At the AM05 level, a (101)-oriented surface of In1 K1 Te2 (I4/mcm, no. 140) (8.5-Å-thick slab) shows a surface energy of 0.33 J/m².

At the DFT (PBEsol) level, a (110)-oriented surface of C2 Ta1 Zr1 (P4/mmm, no. 123) (6.9-Å-thick slab) shows a density of states within about 0.2 eV of the Fermi level of 0.281 states/eV per atom.

At the r2SCAN meta-GGA level, vanadium mononitride (VN) (P6_3/mmc, no. 194) shows a lattice constant a of 2.749 Å and a lattice constant c of 5.270 Å.

According to DFT (PBE), a substitutional In impurity at the Cr site (In_Cr) in elpasolite Rb2KCrF6 (substituted fraction x = 1/4) has a net spin moment of the cell of 9 μB and a largest spin moment on one atom of 2.811 μB.

At the DFT (PBE) level, Al3 Au1 La1 (I4mm, no. 107) shows a density of states within about 0.2 eV of the Fermi level of 0.258 states/eV per atom.

At the HSE03 level, the (010) surface of Pb5SSe2Te2 (R3m) (8.8 Å film) shows an ionization energy of 4.94 eV.

At the DFT (PBEsol) level, a substitutional Al impurity at the Cd site (Al_Cd) (site 1 of 3) in Cd3 Se4 Zn1 (P3m1, no. 156) (x_Al = 16.7%) shows a computed gap between filled and empty levels of 0.000 eV.

At the DFT (PBE) level, a substitutional Sb impurity at the Co site (Sb_Co) in delafossite PdCoO2 (substituted fraction x = 1/7) (remark: doubtful) shows a substitution energy of 1.12 eV.

At the DFT (PBE) level, a (11-20)-oriented surface of Au1 Cu1 Sn2 (P-3m1, no. 164) (6.3-Å-thick slab) (remark: doubtful: it includes the strain energy of another functional's geometry) shows a surface energy of 0.69 J/m².

According to DFT (PBEsol), a (11-20)-oriented surface of w-boron nitride (P6_3mc, no. 186) (5.1-Å-thick slab) has an electron affinity of 2.77 eV. Experiment gives BN (cubic, F-43m) an electron affinity of -0.3 eV.

At the DFT (PBEsol) level, a 2D sheet of Hf1 Se8 Sn3 shows a lattice constant a of 7.575 Å, a mean distance to the nearest neighbour of 2.685 Å, a height between the outermost atoms of 3.191 Å and a mean distance from Se to its 3 nearest neighbours of 2.704 Å.

According to SevenNet-l3i5 (machine-learned potential), YGaO3 (R3c) has a bulk modulus of 130 GPa.

According to HSE03, a slab model of the (001) surface of strontia (SrO) (thickness t ≈ 13 Å) has a computed band gap of 3.27 eV.

According to DFT (PBEsol), a (100)-oriented surface of La1 Si2 Ti1 (Pmn2_1, no. 31) (9.3-Å-thick slab) has a mean distance to the nearest neighbour of 2.589 Å, a distance between the film's outermost nuclei of 7.950 Å and a shortest distance between two atoms of 2.380 Å.

According to DFT-LDA, a 2D sheet of 2H-tungsten telluride (P6_3/mmc, no. 194) (N = 3 layers) has an electron affinity of 3.80 eV.

At the PET-OMAD-S (machine-learned potential) level, N substituting for S in Rh3Pb2S2 (R-3m) (1 in 8) shows a substitution energy of 2.25 eV.

According to DFT (PBE), Al1 As4 Ga1 In2 (Pmm2, no. 25) has a lattice constant a of 4.210 Å, a lattice constant b of 8.420 Å and a lattice constant c of 5.964 Å.

At the HSEsol level, the (11-20) surface of SiGe (P-3m1) (7.9 Å film, hydrogen-capped) shows an electron affinity of 3.15 eV.

At the SevenNet-0 (machine-learned potential) level, a (100)-oriented surface of Bi1 La4 Sb1 (I4mm, no. 107) (4.7-Å-thick slab) shows a surface energy of 0.47 J/m².

At the DFT (PBEsol) level, the (10-10) surface of RuNi2Si6 (P-3m1) (10.0 Å film) shows a density of states within about 0.2 eV of the Fermi level of 0.328 states/eV per atom.

According to DFT (PBEsol), the (0001) surface of Co2Ni (P-3m1) (18.0 Å film) has a magnetic moment of 1.30 μB per atom.

According to DFT (PBEsol), Cd1 Ni1 Sn2 (P-3m1, no. 164) has a formation energy of -0.15 eV per atom.

At the DFT (PBEsol) level, a (001)-oriented surface of FeSi-type rhodium monogermanide (7.3-Å-thick slab) shows a surface energy of 1.34 J/m².

According to DFT (PBE), MnP-type zirconium monotelluride has a density of states within about 0.2 eV of the Fermi level of 0.409 states/eV per atom.